First-principles data

| Crystal | Symmetry | Method | Average distance from Br to its 3 nearest neighbors [Å] | Average distance from Cl to its 3 nearest neighbors [Å] |
|---|---|---|---|---|
| Ce6Ge3Br4Cl2 | C2/m | rev-vdW-DF2 | 3.025 | 2.886 |